formula, symmetry, system, functional, remark, result
ordered Mg0.4Cd0.6Se, "R3m, no. 160", -, r²SCAN, without LO-TO splitting, top zone-centre optical mode 316 cm^-1
LaPdSiN, P4/nmm, -, r²SCAN, -, "300 K lattice-scattering resistivity in the basal plane 30.58 μΩ cm; ρ_c (phonon-limited, 300 K) 40.67 μΩ cm; electron-phonon coupling constant λ 0.456; 300 K electron mean free path 5.251 nm"
ordered Zr0.5Ti0.5Se2, "P2/m, no. 10", -, DFT-LDA, -, formation energy from the elements -1.23 eV per atom
La3CoSn, "Pm-3m, no. 221", -, GGA-PBEsol, without LO-TO splitting, top zone-centre optical mode 134 cm^-1
Zr3Ti3Ge2P, "P-62m, no. 189", -, MACE-MPA-0 (machine-learned potential), -, formation energy from the elements -0.93 eV per atom
Zr2N, I41/amd, +3% biaxial strain in the (001) plane, HSE, -, DOS within ~0.2 eV of E_F 0.373 states/eV per atom; strain energy 32.64 meV per atom; half-trace of the in-plane stress tensor (compression negative) 9.917 GPa
SrCaSn2O6, Imm2, on the lattice of SrPbSn2O6, HISS, -, computed band-gap energy 4.30 eV
Hf3ZnAl3Si2, "P-62m, no. 189", -, mTASK, -, computed band-gap energy 0.00 eV